Calculated properties

At the DFT (r2SCAN) level, TlH$_2$PO$_4$ (space group P2$_1$/c, no. 14) shows a CBM effective mass of 0.98 m0.
According to DFT (r2SCAN), KSbBrF3 (space group P-1) has a 3p-projected electron count per K site in the occupied bands of 6.0, a mean energy of the filled potassium 3p states measured from the valence band edge of -11.64 eV, a 5s-projected electron count per Sb site in the occupied bands of 1.7, a mean energy of the filled antimony 5s states measured from the valence band edge of -6.16 eV, a 5p-projected electron count per Sb site in the occupied bands of 1.3 and a mean energy of the filled antimony 5p states measured from the valence band edge of -4.09 eV.
At the r2SCAN+rVV10 level, LaCuBi2 (space group P4/nmm) shows an E$_F$-referenced center of mass of the occupied Bi 6s partial DOS of -11.04 eV, a 6p-projected electron count per Bi site in the occupied bands of 3.5 and an E$_F$-referenced center of mass of the occupied Bi 6p partial DOS of -2.71 eV.
At the DFT (r2SCAN) level, BaCaZnIn (space group F-43m) shows a mean interband ε″ (800–2500 nm) of 26.
According to DFT (r2SCAN), Mo$_2$Co (space group I4/mcm, no. 140) (remark: With all its spins parallel, the crystal lies 12 meV per spin above this order in r2SCAN, which is far less than in the model. So its spins don't follow the model, and none of these values can be relied on) has a critical temperature for antiferromagnetic order of 180 K, a mean-field ordering temperature of 304 K, a Θ$_{CW}$ of -110 K, a width of the magnon spectrum of 228 meV, a maximum spin wave speed c$_{max}$ of 76 km/s and a velocity of the slowest spin waves of 34 km/s.
According to r2SCAN+U+rVV10, SrCoCl4 (space group I41/a) has a d$_{NN}$(Co–Cl) of 2.29 Å and a d$_{NN}$(Sr–Cl) of 2.96 Å.
At the r2SCAN+U+rVV10 level, KHgCo$_2$Cl$_8$ (space group P$\bar{1}$, no. 2) shows a formation energy per atom of -1.01 eV per atom.
At the DFT (r2SCAN) level, MgPd$_2$Ag (space group P4/mmm, no. 123) shows a modulus of rigidity of 42.6 GPa, a Young modulus of 115 GPa, a negative ratio of transverse to axial strain of 0.35, a density ρ of 9.06 g/cc, a bulk modulus of 125 GPa and a Ranganathan–Ostoja-Starzewski anisotropy index of 2.9.